We ran BLYP on HfTi2 (C2/m) (remark: doubtful: it includes the strain energy of another functional's geometry) and found that its formation energy is 0.13 eV/atom. We ran GGA-PBEsol on rock-salt MgS (Fm-3m) and found that its highest Γ-point phonon frequency of the simulation cell is 306.5 cm^-1. We ran revTPSS on La2YS3 (Immm) (remark: doubtful: it includes the strain energy of another functional's geometry) and found that its mixing energy relative to LaS and YS in the Fm-3m structure is 13.48 meV per atom. When an ultrathin sheet of ordered NiSe0.5Te0.5 (R3m) (2-layer slab) is calculated with optB88-vdW, the DOS near E_F (about ±0.2 eV) is 0.821 states/eV per atom. When the (10-10) wurtzite InSb surface (film 8.0 angstroms in thickness) is calculated with HSE06+D3(BJ), the ionization energy is 4.93 eV. In the lab, InSb (F-43m) shows an ionisation energy of 4.8 eV (sum of gap and electron affinity). We ran r²SCAN on ordered AlP0.6Sb0.4 (Cm) and found that its direction-averaged hole mass m_h (harmonic mean) is 0.319 m0. We ran PBE+D3(BJ) on an ultrathin sheet of Sb2Se3 (Pnma) (2-layer slab) and found that its nearest-neighbor distance averaged over all atoms is 2.676 Å, its thickness between the outermost atoms is 11.23 Å and its mean spacing of neighbouring layers is 5.964 Å. We ran GGA-PBE on the (101) surface of EuCo2Si2 (I4/mmm) (3.6 Å film) and found that its WF is 4.70 eV. We ran GGA-PBEsol on the (100) surface of TiO2(B) (C2/m) (11.7 Å film) and found that its calculated smallest direct gap is 2.972 eV. In experiments on bulk TiO2 (anatase, I41/amd), the smallest direct gap is 3.5 eV. When the (110) surface of AgCuIn6 (C2/m) (11.7 Å film) is calculated with r²SCAN, the WF is 4.09 eV. When RbCdScN2 (Pmm2) is calculated with r²SCAN, the length of lattice vector a is 4.013 Å, the b is 4.013 Å and the c lattice constant is 6.640 Å. We ran GGA-PBE on Ga substituting for Cd in CdPtF6 (R-3) (1 in 4) (remark: doubtful) and found that its net spin magnetisation per cell is 1 Bohr magnetons and its maximum spin magnetic moment on a single atom is 0.506 Bohr magnetons.